r2SCAN-D4//ωB97X-D3(BJ) predicts that the reactant complex of the gas-phase ligand exchange RhCl(CO)2 + Al(N(CH3)2)3 → Rh(N(CH3)2)(CO)2 + Al(N(CH3)2)2Cl (singlet) (remark: not checked against measurements) has a ΔH_298 with respect to the isolated reactants of -168.0 kJ/mol.
harmonic transition-state theory on optB88-vdW//rev-vdW-DF2 predicts that *CH3CH(CH2)CH3 → *CH3CH(CH)CH3 + *H on the Al/Ni-terminated NiAl(110) facet (remark: the same calculation in rev-vdW-DF2 missed its lab check on barriers) has a log10(k_f/s⁻¹) at 200 °C of 5.2, a log10(k_f/s⁻¹) at 300 °C of 6.6, a log10(k_f/s⁻¹) at 400 °C of 7.5 and a log10(k_rev/s⁻¹) at 300 °C, per site at unit coverages of 9.0.
ωB97M-V//r2SCAN+rVV10 predicts that WF6 precursor or reactant on an unpassivated monoclinic ZrO2(-111) surface (coverage 0.75 per nm², reacted: split into WF5 (on O and Zr) and F (on Zr), 1 W-F bond opened) (remark: not checked against measurements; other products may be lower) has an energy change on reactive adsorption of the gas-phase molecule (negative if exothermic) of -2.85 eV.
ωB97X-D3(BJ) gives gaseous TaCl2I⁻ (quartet, anion of: dichloroiodotantalum) a vibrational zero-point energy of 0.062 eV.
r2SCAN meta-GGA gives the Al(Si)–C(Si) pair in 4H-SiC (4H polytype, charge -1, C1 symmetry, local vibrational mode: the 2nd highest of 3, in a phonon gap) a proportion of the vibrational mode's kinetic energy localised on one carbon atom 1.69 Å from the defect's carbon of 0.29, a proportion of the vibrational mode's kinetic energy localised on one carbon atom 1.68 Å from the defect's carbon of 0.25, a fraction of the mode's kinetic energy localized on the defect's C atom of 0.14 and a proportion of the vibrational mode's kinetic energy localised on one carbon atom 1.71 Å from the defect's carbon of 0.05.
r2SCAN meta-GGA gives an O atom (bonded to 2 In and 1 Ga at 1.88 to 2.13 Å) in amorphous In-Ga oxide (In:Ga = 1:2) (defect-free, quenched sample 2) (remark: such values missed their lab check; a learned potential made the glass) an oxygen-17 quadrupolar coupling C_Q of 4.89 MHz and an asymmetry η_Q of the quadrupole coupling tensor of 0.43.
rev-vdW-DF2//r2SCAN+rVV10 gives the reaction SiH4(g) + H* → SiH3* + H2(g) (exchange with a surface group; the molecule's Si atom gives one of its own H atoms to the leaving group, and takes the surface's) at a surface Si atom on H-covered Si0.5Ge0.5(001)-2×1, strained to the lattice of Si (−2.0%) (2.36 nm² cell) (remark: not checked against measurements; one random arrangement of the alloy) an adsorption energy prior to reaction, negative for binding of -0.20 eV, an energy of the separated products relative to the separated reactants of -0.21 eV, a pre-desorption reaction energy, from separated reactants to adsorbed products of -0.25 eV and a desorption energy of the gaseous product of 0.04 eV.
LDA on r2SCAN geometries predicts that slip by 1/6[11-2] on (111) in Pt [Fm-3m] (remark: not checked against measurements) has an unstable stacking fault energy γ_usf with relaxation only normal to the slip plane of 345 mJ/m² and a generalised stacking fault energy at complete slip, with relaxation restricted to the normal direction of 336 mJ/m².
PBEsol on rescaled r2SCAN geometries gives an unsupported (100) film with a thickness of 0.65 nm, made of TiSi [Pnma, #62] (8 atomic layers, Ti termination top and bottom, bulk-truncated d_12(Ti–Si) = 0.86 Å) (remark: this method missed its lab check on elements' work functions) a work function of 3.06 eV.
scalar-relativistic PBE0 predicts that the Si + In system (two neutral atoms in free space) (pair energy minus the sum of the isolated-atom energies, lowest state found) (remark: not checked against measurements) has a potential energy of interaction with the atoms 1.2 Å apart of 45.90 eV, a potential energy of interaction with the atoms 1.3 Å apart of 30.58 eV, a potential energy of interaction with the atoms 1.4 Å apart of 20.41 eV, a potential energy of interaction with the atoms 1.5 Å apart of 13.45 eV, a potential energy of interaction with the atoms 1.6 Å apart of 8.604 eV and a potential energy of interaction with the atoms 1.8 Å apart of 2.853 eV.
r2SCAN + Boltzmann transport gives hcp Ru(0001) with an ordered adlayer of one O atom per two primitive surface cells (p(2×1) pattern, 13 Å² surface cell) (remark: this method missed its lab check; the layer's order was imposed) a complement of the specularity parameter, 1 - p (0 for specular scattering) of 0.323 and a (ρ − ρ_bulk)·d per surface of a thick film of 2.31 μΩ cm nm.
r2SCAN + T-matrix predicts that a Si(i) center in zinc blende BP (neutral charge state) (remark: not checked against measurements) has a resonant frequency of phonon–defect scattering of 4.6 THz.
r2SCAN meta-GGA predicts that Al interstitial in a-In2O3 (defect charge +3, ensemble average over cells) (remark: a learned potential made the glass) has a Bader charge of Al at the migration saddle point of 2.54 e, a net spin moment at the migration saddle point of 0 μB, a nearest-neighbour distance of Al at the migration saddle point of 1.73 Å and a network deformation energy of the glass in the activated state of the diffusion hop of 6.21 eV.
DFT (PBEsol) gives a 3-atom Au cluster on bare AlN(10-10) (unreacted with the surface) (remark: the same calculation in r2SCAN+rVV10 missed its lab check) an energy of the heaped or upright form less the flat-lying form of 0.53 eV.
r2SCAN+rVV10 gives rock salt Al0.75Sc0.25N with Zn on 2.08% of the cation sites and Si on 2.08% of the cation sites (stress-free, one quasi-random Al34Sc12SiZnN48 cell) (remark: the same calculation in HSE06 missed its lab check) a calculated bandgap (counting any defect levels) of 2.04 eV.
DD-PBE0 on HSE06 geometries gives the Se(Si)–V(Si) pair in Si (charge 0, spin 1, about C3v symmetry, nucleus: Se with 3 Si at 2.43 Å, part of the defect, 3.71 Å from the atom with the most spin) (remark: the ground state is unsure) a spin density integrated over the atom's Voronoi cell of 0.019 electrons.